[r2SCAN+U] La2CuTcO6 in P21/c: maximum local magnetic moment = 1.59 μ_B, μ_0M_s = 0.18 T
[r²SCAN] FeNb2O3 in P4/mmm, no. 123: V/N = 11.8 Å^3/atom